r2SCAN+rVV10 gives EtNH2 adsorbed on a free monolayer of MoS2 (molecularly adsorbed at 0.72 per nm²) (remark: not checked against measurements) an adsorption energy (negative if bound) of -0.32 eV.
BEEF-vdW on rev-vdW-DF2 geometries predicts that an ordered monolayer of the thiol C4H10S (R-SH → RS* + H*, R = butyl, H* on a surface anion) on bare anatase TiO2(101) (2.58 molecules per nm², 1 per cell) (remark: this kind of calculation missed its lab check; such changes were mostly too negative; protons moved, so the layer isn't quite the equation's product) has a change in work function on coating (the step in the vacuum level, with no band bending) of -1.32 eV.
LAK ΔSCF on r2SCAN geometries predicts that an In atom (neighbours O at 2.07, 2.10, 2.11, 2.23 and 2.36 Å; nearest metal In at 3.10 Å; 1.95 Å from the defect) at an O vacancy (charge +2; the missing O was bonded to 2 In and 1 Zn; nearest metals In at 1.9 Å, Zn at 2.0 Å, In at 2.2 Å, In at 3.0 Å and In at 3.2 Å) in amorphous In-Zn-O with In:Zn = 5:1 (remark: not checked against measurements; a learned potential made the glass; the structure isn't a minimum in HSE06; without the cell's charged background, about 0.2 eV higher per unit of positive charge) has a core-level In 3d binding-energy shift (relative to its element's mean in the defect-free film) of 0.24 eV.
ωB97M-V//ωB97X-D3(BJ) gives the gas-phase dissociation Zr(OMe)4(NH3) → Zr(OMe)4 + NH3 (remark: not checked against measurements) a bond dissociation energy at 0 K of 0.54 eV.
RPBE ΔSCF on r2SCAN+rVV10 geometries gives a Br atom (bonded to 3 Ru of the surface; one of 2 alike) of reacted SiBr4 (split into Br2Si (on O and Ru) and 2 × Br (on Ru)) on (2×2)-O/Ru(0001) (0.25 ML, hcp hollow) (at a coverage of 0.99/nm²) (remark: its lab check passed, but had no case like this; other products may be lower) a core-level Br 3d5/2 binding energy (from the Fermi level, calibrated to one measured line) of 69.04 eV.
ωB97M-V//PBE0-D3(BJ) gives the gas-phase reaction Ti(NHtBu)4 → Ti(NHtBu)3 + NHtBu (remark: not checked against measurements) a bond dissociation enthalpy at 298 K of 330.3 kJ/mol, a Gibbs energy of reaction at 298 K and 1 bar of 269 kJ/mol, a Gibbs energy of reaction at 500 K and 1 bar of 224 kJ/mol and a Gibbs energy of reaction at 700 K and 1 bar of 180 kJ/mol.
DD-r2SCAN predicts that the N_O–Ti_Hf pair in monoclinic HfO2 in No. 14 (charge-state-specific ground-state geometry) (remark: not checked against measurements) has a lowest principal value of the elastic dipole (positive if it expands the crystal) (charge +3, Fermi level at the valence band top) of -8.7 eV, a middle principal value of the elastic dipole (positive if it expands the crystal) (charge +3, Fermi level at the valence band top) of 1.9 eV and a highest principal value of the elastic dipole (positive if it expands the crystal) (charge +3, Fermi level at the valence band top) of 6.8 eV.
r2SCAN+rVV10 predicts that the etch step (*Si)2SiBr2 → the surface without it + SiBr2(g) (SiBr2 leaving; once the site has reacted with 1 HBr) on Si(111) terminated with one Br per outermost Si atom (lateral cell area of 1.15 nm²) (remark: this method missed its lab check on desorption; includes the strain of a crowded layer; other bonds change too) has a reaction energy (to the separated products) of 0.84 eV and a desorption energy of the gaseous product of 0.47 eV.